Calculated properties

orthorhombic InB3N3P [Amm2] was studied in SCAN, where its imaginary part of the refractive index at 589 nm equals 1.531, its 193 nm refractive index equals 1.206 and its imaginary part of the refractive index at 193 nm equals 1.210.

trigonal W2Si [P-31m] was studied in PBEsol (remark: doubtful: two programs disagree under PBEsol), where its imaginary part of the refractive index at 589 nm equals 2.533.